Computed values

Task: estimate the r²SCAN result for Zr₃InN (Cmcm).
Answer: calculated density 7.21 g/cm^3, ΔE vs. competing phases -52 meV atom⁻¹, E_coh per atom 5.91 eV/atom and N(EF) 0.48 per eV per atom

Q: What does r2SCAN+rVV10 give for Mg2TeS (R3m)?
A: The calculated density is 3.14 g/cm^3, the ΔE vs. competing phases is 97 meV atom⁻¹ and the E_coh per atom is 3.57 eV/atom.

Q: What does r²SCAN give for MgO (Pm-3m)?
A: The calculated density is 3.69 g/cm^3 and the ΔE vs. competing phases is 805 meV atom⁻¹.
When MgO (periclase, Fm-3m) is measured, the density is 3.5 g/cm³.

Task: estimate the r2SCAN+rVV10 result for PbIn₂Te₂Se₂ (Cccm).
Answer: calculated density 6.40 g/cm^3, ΔE vs. competing phases 28 meV atom⁻¹ and E_coh per atom 3.22 eV/atom

Task: estimate the r²SCAN result for Cr4SnS8 (F-43m).
Answer: calculated density 3.79 g/cm^3, ΔE vs. competing phases 16 meV atom⁻¹ and E_coh per atom 4.04 eV/atom

Task: estimate the r²SCAN result for Cd₄ZnTe₅ (R3m).
Answer: calculated density 5.66 g/cm^3, ΔE vs. competing phases 14 meV atom⁻¹ and E_coh per atom 2.26 eV/atom

Q: What does r2SCAN+U give for Ca₃Mn₂WO₉ (P2₁/c)?
A: The calculated density is 5.40 g/cm^3 and the ΔE vs. competing phases is 21 meV atom⁻¹.

Q: What does r²SCAN give for cubic vacancy-ordered double perovskite Rb₂SnI₆?
A: The calculated density is 4.36 g/cm^3, the ΔE vs. competing phases is 10 meV atom⁻¹ and the E_coh per atom is 2.38 eV/atom.

Task: estimate the r²SCAN result for Hf₄MoIr₃ (Im3̄m).
Answer: calculated density 16.59 g/cm^3, ΔE vs. competing phases 13 meV atom⁻¹, E_coh per atom 7.46 eV/atom and N(EF) 0.47 per eV per atom

Task: estimate the r²SCAN result for NaBa₃O (P6₃/mmc).
Answer: calculated density 3.58 g/cm^3, ΔE vs. competing phases 92 meV atom⁻¹ and E_coh per atom 3.06 eV/atom

Q: What does r2SCAN+rVV10 give for Rb₂TeSe₄ (C2/m)?
A: The calculated density is 4.57 g/cm^3, the ΔE vs. competing phases is -26 meV atom⁻¹ and the E_coh per atom is 2.89 eV/atom.

Task: estimate the r²SCAN result for stannite CuZn₂GaSe₄.
Answer: calculated density 5.41 g/cm^3 and E_coh per atom 3.18 eV/atom

Task: estimate the r²SCAN result for CdZn₂Te₃ (Cc).
Answer: calculated density 5.66 g/cm^3, ΔE vs. competing phases 6 meV atom⁻¹ and E_coh per atom 2.37 eV/atom

Q: What does r²SCAN give for ScTc (Pmma)?
A: The calculated density is 6.92 g/cm^3, the ΔE vs. competing phases is 234 meV atom⁻¹, the E_coh per atom is 5.17 eV/atom and the N(EF) is 1.21 per eV per atom.

Task: estimate the r2SCAN+U result for Li8CoO6 (P63cm).
Answer: calculated density 2.51 g/cm^3 and ΔE vs. competing phases 26 meV atom⁻¹

Q: What does r2SCAN+U give for Al2V2O7 (C2/c)?
A: The calculated density is 3.54 g/cm^3 and the ΔE vs. competing phases is 84 meV atom⁻¹.

Task: estimate the r²SCAN result for Zr₄SiC₂ (P6₃/mmc).
Answer: calculated density 5.92 g/cm^3, ΔE vs. competing phases 179 meV atom⁻¹, E_coh per atom 6.86 eV/atom and N(EF) 0.43 per eV per atom

Q: What does r2SCAN+rVV10 give for Cd3ZnSe4 (P-43m)?
A: The calculated density is 5.57 g/cm^3, the ΔE vs. competing phases is 9 meV atom⁻¹ and the E_coh per atom is 2.80 eV/atom.

Q: What does r²SCAN give for TbMnSi (Pnma)?
A: The calculated density is 6.96 g/cm^3, the ΔE vs. competing phases is -2 meV atom⁻¹ and the N(EF) is 0.70 per eV per atom.

Q: What does r2SCAN+rVV10 give for AgMgInSe3 (Cm)?
A: The calculated density is 4.94 g/cm^3, the ΔE vs. competing phases is 26 meV atom⁻¹ and the E_coh per atom is 3.42 eV/atom.

Q: What does r²SCAN give for La2Rh4Ga3 (Cmce)?
A: The calculated density is 9.13 g/cm^3, the ΔE vs. competing phases is 15 meV atom⁻¹, the E_coh per atom is 5.10 eV/atom and the N(EF) is 0.40 per eV per atom.

Task: estimate the r²SCAN result for Sc₂GeSe (R3̄m).
Answer: calculated density 4.80 g/cm^3, ΔE vs. competing phases 2 meV atom⁻¹, E_coh per atom 5.04 eV/atom and N(EF) 0.15 per eV per atom

Q: What does r²SCAN give for InGa3N4 (Cm)?
A: The calculated density is 6.37 g/cm^3, the ΔE vs. competing phases is 55 meV atom⁻¹ and the E_coh per atom is 4.22 eV/atom.

Q: What does r²SCAN give for TiNiGa (P6̄2m)?
A: The calculated density is 7.17 g/cm^3, the ΔE vs. competing phases is -37 meV atom⁻¹, the E_coh per atom is 4.63 eV/atom and the N(EF) is 0.48 per eV per atom.

Task: estimate the r²SCAN result for TlPb (P4/mmm).
Answer: calculated density 11.18 g/cm^3, ΔE vs. competing phases 22 meV atom⁻¹, E_coh per atom 2.45 eV/atom and N(EF) 0.52 per eV per atom

Task: estimate the r2SCAN+rVV10 result for ZnGaAlS4 (I-4).
Answer: calculated density 3.35 g/cm^3, ΔE vs. competing phases 12 meV atom⁻¹ and E_coh per atom 4.01 eV/atom

Q: What does r2SCAN+rVV10 give for Rb3Cd4 (Cmcm)?
A: The calculated density is 4.34 g/cm^3, the ΔE vs. competing phases is 39 meV atom⁻¹, the E_coh per atom is 1.14 eV/atom and the N(EF) is 0.61 per eV per atom.

Task: estimate the r²SCAN result for NaAgPdSe2 (C2/m).
Answer: calculated density 5.55 g/cm^3, ΔE vs. competing phases 29 meV atom⁻¹ and E_coh per atom 3.20 eV/atom

Task: estimate the r2SCAN+rVV10 result for BaHgIn (Imm2).
Answer: calculated density 8.00 g/cm^3, ΔE vs. competing phases -7 meV atom⁻¹, E_coh per atom 2.50 eV/atom and N(EF) 0.44 per eV per atom

Q: What does r²SCAN give for VFe₄Co (P4/mmm)?
A: The calculated density is 7.78 g/cm^3, the ΔE vs. competing phases is 20 meV atom⁻¹, the E_coh per atom is 4.81 eV/atom and the N(EF) is 0.50 per eV per atom.

Task: estimate the r²SCAN result for Ca2IrO3 (Immm).
Answer: calculated density 6.77 g/cm^3, ΔE vs. competing phases 174 meV atom⁻¹, E_coh per atom 5.54 eV/atom and N(EF) 0.33 per eV per atom

Task: estimate the r2SCAN+rVV10 result for Pb₃SnTe₄ (Pm3̄m).
Answer: calculated density 7.72 g/cm^3, ΔE vs. competing phases 5 meV atom⁻¹ and E_coh per atom 3.28 eV/atom